DFT results

Si(111), with one H on each top Si atom, etch step (*Si)3Si• + CH3Cl(g) → (*Si)3SiCl + CH3(g) (the dangling bond taking Cl from CH3Cl), 1.15 nm² cell by HSE06-D3(BJ)//r2SCAN+rVV10 with a ωB97M-V cluster correction (remark: not checked against measurements) => adsorption energy before reaction (negative if bound) -0.23 eV, reaction energy (from the separated reactants to the separated products) -0.59 eV, reaction energy (from the separated reactants to the adsorbed products, before desorption) -0.63 eV, desorption energy of the gaseous product 0.04 eV
amorphous SiO₂ with a surface F coverage of 4.1 nm⁻², etch step (*O)SiF3 + CHF3(g) → *OCHF2 + SiF4(g) (CHF3 breaking the last Si-O back bond; once the site has reacted with 1 HF), at the Si that starts bonded to F at 1.56, F at 1.57, F at 1.57 and O at 1.61 Å, whose 1.61 Å bond breaks, 1.45 nm² cell by HSE06-D3(BJ)//r2SCAN+rVV10 with a CCSD(T) cluster correction (remark: not checked against measurements; one patch of a glass that a learned potential made; one site of one small amorphous model; the surface is metastable, as it has a lower form) => adsorption energy before reaction (negative if bound) -0.17 eV, reaction energy (from the separated reactants to the separated products) -0.03 eV, reaction energy (from the separated reactants to the adsorbed products, before desorption) -0.24 eV, desorption energy of the gaseous product 0.21 eV